Simulation summary

P<sub>Se</sub> in Cs<sub>2</sub>CaSe<sub>2</sub> (space group C2/c, No. 15) (1 in 12) was studied in DFT-r2SCAN, where its net spin moment of the cell equals 1 μB.
Within TASK, the (100) surface plane of HfWS<sub>4</sub> (space group P2<sub>1</sub>, No. 4) (11.3 Å film) is found to have an electron affinity of 4.78 eV.
The (100) surface plane of HfCoSi (space group P4/nmm, No. 129) (11.1 Å film) was studied in SevenNet-l3i5 (machine-learned potential), where its surface energy equals 2.09 J/m2.
Within DFT-PBEsol, ordered LaAl<sub>0.75</sub>Ga<sub>0.25</sub>O<sub>3</sub> (space group P-1, No. 2) (remark: doubtful: the cell and its end members may not have kept one structure) is found to have an energy of mixing from LaGaO3 and LaAlO3 in the Pnma structure of 4.616 meV/atom.
Within HISS, the (10-10) surface plane of Ti<sub>6</sub>N<sub>2</sub>O (space group P-31m, No. 162) (4.5 Å film) is found to have a work function of 3.26 eV.
Within GW (G0W0 from r2SCAN), Ba<sub>i</sub><sup>×</sup> in BaPbOsO<sub>6</sub> (space group P312, No. 149) (27-atom cell) is found to have a calculated widest gap near the Fermi level of 0.683 eV and a calculated gap between filled and empty levels of 0.683 eV.
Within DFT-HSE06, tetragonal HfMoWO9 (space group No. 99) is found to have a volume of 14.9 Å³/atom.
Within r2SCAN+SOC, Pb substituting for Hf in Hf3Zn3N (space group Fd-3m) (1 in 12) (remark: doubtful: it includes the strain energy of another functional's geometry) is found to have a substitution energy of 3.46 eV.
Within DFT-PBEsol, the (110) surface plane of In<sub>3</sub>Se<sub>2</sub>S<sub>2</sub> (space group C2/m, No. 12) (3.7 Å film) is found to have a density of states within about 0.2 eV of the Fermi level of 0.650 states/eV per atom.
Cd<sub>In</sub> in ordered In<sub>0.125</sub>Ga<sub>0.875</sub>Se<sub>0.75</sub>S<sub>0.25</sub> (space group P3m1, No. 156) (1 in 4) was studied in DD-RSH-CAM (remark: doubtful), where its net spin moment of the cell equals 0.500 μB and its largest spin moment on one atom equals 0.130 μB.
Within GW (G0W0 from r2SCAN), V<sub>Nb</sub><sup>×</sup> in Rb<sub>3</sub>NbSe<sub>3</sub>Te (space group R3m, No. 160) (32-atom cell) is found to have a calculated widest gap near the Fermi level of 1.821 eV and a calculated gap between filled and empty levels of 1.821 eV.
The (110) surface plane of NbN (space group I4<sub>1</sub>md, No. 109) (6.1 Å film) was studied in DFT-r2SCAN, where its electron affinity equals 2.63 eV.
Within DFT-r2SCAN, the (101) surface plane of MoRh<sub>3</sub>Zn<sub>2</sub> (space group P4/mmm, No. 123) (10.9 Å film) is found to have a mean distance to the nearest neighbour of 2.560 Å, a distance between the film's outermost nuclei of 10.16 Å and a shortest distance between two atoms of 2.530 Å.
A (010)-oriented film of CaMg<sub>5</sub>Sn<sub>6</sub> (about 14 Å thick ({110} on the underlying tetragonal axes)) was studied in TM, where its work function equals 3.76 eV.
Within rVV10, Cl<sub>Te</sub> (site 1 of 7) in TiMo<sub>3</sub>STe<sub>7</sub> (space group Pm, No. 6) (1 in 14) is found to have a substitution energy of -0.53 eV.
Within DFT-r2SCAN, the (11-20) surface plane of VMoMnFeAl (space group R3m, No. 160) (4.1 Å film) is found to have a density of states within about 0.2 eV of the Fermi level of 1.090 states/eV per atom.
Ni<sub>Ag</sub> in L12 Pt<sub>3</sub>Ag (1 in 8) was studied in DFT-r2SCAN, where its lattice constant a equals 3.956 Å, its mean distance from the doped site to its 12 nearest neighbours equals 2.746 Å and its change in volume per atom equals -1.121 %.
Within DFT-r2SCAN, the (100) surface plane of CaBiO<sub>2</sub>I (space group I4mm, No. 107) (6.0 Å film) is found to have a surface energy of 0.85 J/m2.
A neutral Ta-on-As antisite (next to 1 As, 1 Mo, 2 Ta and 1 W) in TaW2MoAs6 (space group Cm) (30-atom cell, from the pure elements) was studied in DFT-r2SCAN, where its formation energy equals 1.99 eV.
Within r2SCAN+D3(BJ)-ATM, V<sub>Ag</sub><sup>×</sup> in AuAgS<sub>4</sub> (space group P2/c, No. 13) (24-atom cell) is found to have a calculated widest gap near the Fermi level of 0.535 eV and a calculated gap between filled and empty levels of 0.000 eV.
Within rVV10, a two-dimensional crystal of ordered HfS<sub>0.5</sub>Te<sub>1.5</sub> (space group C2/m, No. 12) (3 layers) is found to have a calculated band gap of 0.00 eV.
Hf<sub>3</sub>Si (space group Pm-3m, No. 221) was studied in r2SCAN+SOC, where its density of states within about 0.2 eV of the Fermi level equals 0.732 states/eV per atom and its mean Fermi velocity equals 3.839 10⁵ m/s.
Within DFT-r2SCAN, the (001) surface plane of Pd<sub>6</sub>AuIn<sub>5</sub> (space group Immm, No. 71) (6.8 Å film) is found to have a surface energy of 0.90 J/m2.
H<sub>O</sub> in lithium niobate-type MgTiO<sub>3</sub> (1 in 24) was studied in SCAN+rVV10 (remark: doubtful: it includes the strain energy of another functional's geometry), where its substitution energy equals 5.54 eV.